Computed values

formula; symmetry; system; theory; remark; result
alpha-Al2O3; R-3c; C on O's site next to interstitial H, net spin 0 μB at charge +1 and 1 μB at charge 0; HSE06; "a lower electronic state was found; such energies were too low in their lab check"; "vertical emission energy for radiative capture of an electron by the defect in charge state +1 0.73 eV; vertical defect-to-conduction-band transition energy, initial charge 0 7.44 eV; Eem^vert (h⁺ capture, initial q = 0) 0.67 eV; E_opt (vertical), hole photoionization to the valence band from charge +1 7.39 eV"
β-Ga2O3; C2/m, no. 12; Br incorporated on the O sublattice (BrO), on O bonded to 3 Ga at 1.91 Å on average, magnetization 0 μB per cell at charge +3 and 1 μB per cell at charge +2; HISS; "one charge is never the lowest (negative U); such values missed their lab check"; vertical emission energy for radiative capture of an electron by the defect in charge state +3 1.26 eV
3C-SiC; F-43m, no. 216; Au incorporated on the Si sublattice (AuSi), net magnetization 1 μB (q = +2), 2 μB (q = +1); HISS; such values missed their lab check; "vertical emission energy for radiative capture of an electron by the defect in charge state +2 2.33 eV; E_opt (vertical), hole photoionization to the valence band from charge +2 0.42 eV"
zinc blende GaAs; -; S incorporated on the As sublattice complexed with an As monovacancy (SAs–VAs), net magnetization 0 μB (q = +2), 1 μB (q = +1); HSE06; "one charge is never the lowest (negative U); the pair isn't bound at some charges; such energies were too low in their lab check"; "vertical emission energy for radiative capture of an electron by the defect in charge state +2 0.26 eV; E_opt (vertical), hole photoionization to the valence band from charge +2 1.09 eV"